formula  symmetry  system  functional  remark  result  experimental value
BaAg$_2$MnV$_2$O$_8$ (0001) surface  P-3  -  r²SCAN+U  -  surface energy per unit area 0.6 J m⁻²  -
Y2Ru5Ga9  I4/mmm  (112) surface  r2SCAN  -  surface energy per unit area 1.6 J m⁻²  -
BiGeTe$_3$  R-3  -  r²SCAN+rVV10  -  calculated density 6.51 g cm⁻³; energy relative to competing phases -30 meV/atom; cohesive energy per atom 3.02 eV atom⁻¹  -
Zr5Si3N  P63/mcm  (0001) surface  r2SCAN  -  work function φ 3.2 eV  -
YCu$_2$Te$_3$  C2/m  -  HSE06  without spin-orbit coupling  computed E$_g$ 0.2 eV  -
MgIn2SnAs4  I-42m  interstitial Se  the study of a defect (r²SCAN+rVV10, against HSE06's band edges)  -  formation energy of the defect with the Fermi level at mid-gap, under growth conditions that favour it 2.78 eV; ΔE$_f$ of the interstitial (E$_F$ at mid-gap, μ of the pure element) 1.23 eV  -
Co$_5$Pt$_4$ (110) surface  I4/mmm  -  r2SCAN  -  work function φ 5.0 eV  -
Sr$_6$Nb$_2$O$_{11}$ (10-3) surface  P1  -  r2SCAN  perhaps lowered by a distortion  surface energy per unit area 1.0 J m⁻²  -
Hf$_2$PbB (10-11) surface  P6$_3$/mmc  -  r2SCAN  -  surface energy per unit area 1.9 J m⁻²  -
Cs$_5$P$_2$I (001) surface  I4/mcm  -  the study of adsorption in HSE06 (starting from r²SCAN+rVV10's structures)  -  energy of adsorption of CO from the Heyd–Scuseria–Ernzerhof (HSE06) functional -0.12 eV  -
Ni$_8$GaAs$_2$ (123) surface  Immm  no spin  r²SCAN+rVV10  -  work function φ 4.9 eV  -
Mg2GeO4  Fd-3m  interstitial Na  r²SCAN, against HSE06's band edges  -  E$_C$ − E$_D$ 1.00 eV; distance of the deepest charge transition level from the closer band edge 1.00 eV  -
HoThNi$_2$  Amm2  -  r2SCAN  -  ΔH$_f$ -0.4 eV atom⁻¹  -
NiAs-type VP (20-21) surface  P6$_3$/mmc  -  PBEsol  -  surface energy per unit area 2.0 J m⁻²  -
Ba$_{24}$RuMo$_7$O$_{48}$  P-1  -  r2SCAN  the magnetic order is undecided  magnetic moment per atom 0.0 μ_B/atom  -
C40 NbSi2  P6422  (11-21) surface  r2SCAN  -  work function φ 4.3 eV  NbSi2 (P6222): work function 4.19 eV (298 K)